DFT results

According to DFT (r2SCAN), an O atom (bonded to 2 Ga and 1 Zn at 1.83 to 1.94 Å) in amorphous In-Ga-Zn oxide (In:Ga:Zn = 1:3:2) (defect-free, quenched sample 1) (remark: such values missed their lab check; a learned potential made the glass) has a ¹⁷O NMR quadrupolar coupling parameter C_Q of 5.42 MHz and an EFG asymmetry parameter η of 0.46.
At the LAK on r2SCAN geometries level, an O atom (bonded to 3 In; 3.49 Å from the defect) at an O vacancy (charge +2; the missing O was bonded to 3 In and 1 Zn; nearest metals In at 2.4 Å, In at 2.6 Å, Zn at 2.8 Å, In at 3.2 Å and Zn at 3.3 Å) in amorphous InGaZnO4 with a low mass density of 5.24 g cm⁻³ (remark: such values missed their lab check; a learned potential made the glass; includes a lasting rearrangement of the glass) shows a ¹⁷O NMR quadrupolar coupling parameter C_Q of 5.44 MHz.
According to DFT (r2SCAN), an O atom (bonded to 4 In at 2.13 to 2.44 Å) in amorphous In-Ga-Zn oxide (In:Ga:Zn = 10:1:1) (defect-free, quenched sample 1) (remark: such values missed their lab check; a learned potential made the glass) has a ¹⁷O NMR quadrupolar coupling parameter C_Q of 1.70 MHz and an EFG asymmetry parameter η of 0.43.
According to HSE06 on r2SCAN geometries, an O atom (bonded to 3 In and 1 Ga; 3.31 Å from the defect) at an O vacancy (charge 0; the missing O was bonded to 1 In and 2 Ga; nearest metals Ga at 1.6 Å, Ga at 1.6 Å, In at 2.7 Å, Ga at 3.2 Å and Zn at 3.3 Å) in amorphous In-Ga-Zn oxide (In:Ga:Zn = 2:1:2) (remark: such values missed their lab check; a learned potential made the glass) has a ¹⁷O NMR quadrupolar coupling parameter C_Q of -3.64 MHz.
At the HSE06 on r2SCAN geometries level, an O atom (bonded to 1 In and 2 Ga; 3.40 Å from the defect) at interstitial H (charge +1; as a hydroxyl; nearest metals Zn at 2.5 Å, In at 2.6 Å, Ga at 2.6 Å, In at 3.3 Å and Ga at 3.4 Å) in amorphous mixed oxide of indium, gallium and zinc in the atomic proportions 4:2:3 (remark: such values missed their lab check; a learned potential made the glass; includes a lasting rearrangement of the glass) shows a ¹⁷O NMR quadrupolar coupling parameter C_Q of 6.27 MHz.
At the LAK on r2SCAN geometries level, an O atom (bonded to 2 In and 2 Zn; 3.14 Å from the defect) at interstitial H (charge -1; as a hydroxyl; nearest metals Ga at 2.4 Å, In at 2.6 Å, Zn at 2.7 Å, In at 2.7 Å and In at 2.9 Å) in amorphous mixed oxide of indium, gallium and zinc in the atomic proportions 3:1:2 (remark: such values missed their lab check; a learned potential made the glass; metals trap two of the electrons, and in HSE06 such forms are almost never as stable as charge +1; includes a lasting rearrangement of the glass) shows a ¹⁷O NMR quadrupolar coupling parameter C_Q of 1.17 MHz.
At the HSE06 on r2SCAN geometries level, an O atom (bonded to 3 In; 3.46 Å from the defect) at an O vacancy holding two H (charge 0; as two H on metals; the missing O was bonded to 4 In; nearest metals In at 2.2 Å, In at 2.2 Å, In at 2.2 Å, In at 2.3 Å and In at 3.7 Å) in amorphous mixed oxide of indium, gallium and zinc in the atomic proportions 4:1:1 (remark: such values missed their lab check; a learned potential made the glass; includes a lasting rearrangement of the glass) shows a ¹⁷O NMR quadrupolar coupling parameter C_Q of 4.99 MHz.
According to HSE06 on r2SCAN geometries, an O atom (bonded to 4 Ga; 2.92 Å from the defect) at an O vacancy holding two H (charge +2; as one H on metal and a hydroxyl; the missing O was bonded to 3 Ga; nearest metals Ga at 1.8 Å, Ga at 1.9 Å, Ga at 2.4 Å, Ga at 3.1 Å and Ga at 3.5 Å) in amorphous-phase Ga2O3 (remark: such values missed their lab check; a learned potential made the glass) has a ¹⁷O NMR quadrupolar coupling parameter C_Q of 2.77 MHz.
At the HSE06 on r2SCAN geometries level, an O atom (bonded to 2 In and 1 Ga; 3.56 Å from the defect) at an O vacancy (charge +2; the missing O was bonded to 2 In and 1 Ga; nearest metals In at 2.2 Å, In at 2.4 Å, Ga at 2.8 Å, Ga at 3.1 Å and Ga at 3.4 Å) in amorphous In-Ga-O with In:Ga = 1:1 (remark: such values missed their lab check; a learned potential made the glass; includes a lasting rearrangement of the glass) shows a ¹⁷O NMR quadrupolar coupling parameter C_Q of 5.27 MHz.
At the HSE06 on r2SCAN geometries level, an O atom (bonded to 4 In at 2.09 to 2.36 Å) in amorphous mixed oxide of indium, gallium and zinc in the atomic proportions 3:1:1 (defect-free, quenched sample 4) (remark: such values missed their lab check; a learned potential made the glass) shows a ¹⁷O NMR quadrupolar coupling parameter C_Q of 2.95 MHz.
At the HSE06 on r2SCAN geometries level, an O atom (bonded to 1 Ga and 2 Zn; 2.60 Å from the defect) at an O vacancy holding one H (charge -1; as H on metal; the missing O was bonded to 2 Ga and 2 Zn; nearest metals Ga at 1.5 Å, Ga at 1.6 Å, Zn at 1.9 Å, Zn at 2.4 Å and Zn at 2.9 Å) in amorphous Ga-Zn oxide (Ga:Zn = 1:1) (remark: such values missed their lab check; a learned potential made the glass; metals trap two of the electrons, and in HSE06 such forms are almost never as stable as charge +1) shows a ¹⁷O NMR quadrupolar coupling parameter C_Q of 5.30 MHz.
At the DFT (r2SCAN) level, an O atom (bonded to 2 In and 1 Zn; 3.15 Å from the defect) at an O vacancy (charge 0; the missing O was bonded to 3 In and 1 Zn; nearest metals Zn at 1.7 Å, In at 1.8 Å, In at 2.2 Å, In at 2.6 Å and Zn at 3.5 Å) in amorphous mixed oxide of indium, gallium and zinc in the atomic proportions 2:1:1 (remark: such values missed their lab check; a learned potential made the glass) shows a ¹⁷O NMR quadrupolar coupling parameter C_Q of 6.41 MHz and an EFG asymmetry parameter η of 0.25.